SiO2/4H-SiC (polar faces, model 3), C dangling bond (backed by three Si) with added F (charge -2; 0.1 Å into the 4H-SiC from the interface at the C face (000-1) of 4H-SiC; nearest its centre are C at 0.7 Å, F at 0.7 Å and Si at 2.2 Å) in a stack by PBEsol on HSE06 geometries (remark: atoms' shifts narrowly missed their lab check; one small model of the interface) => initial-state C 1s core-electron binding energy shift (ΔCEBE) induced by the defect on one atom lying 3.6 Å from its centre, the lower in value of 2 classes at that radius -1.02 eV, defect-induced C 1s core-level binding energy shift (initial-state approximation, single atom at 3.6 Å from the defect centre, higher-valued of 2 groups there) -0.61 eV, defect-induced initial-state C 1s core-level shift for one atom 3.7 Å from the defect center -0.63 eV